First-principles data

Formula, Case, Functional, Remark, Principal ²⁷Al hyperfine value (smallest in size) [MHz], Principal ²⁷Al hyperfine value (middle in size) [MHz], Principal ²⁷Al hyperfine value (largest in size) [MHz]
alpha-alumina, "complex formed by carbon incorporated on the aluminum sublattice and nitrogen incorporated on the oxygen sublattice, charge +1, spin 1/2, about C1 symmetry, nucleus: Al with 5 O at 1.84 to 1.97 Å and 1 N at 2.05 Å, 2.05 Å from the atom with the most spin", HSE06, this charge is never the stable one; the isotropic part lacks core polarization, -10.1, -14.0, -14.1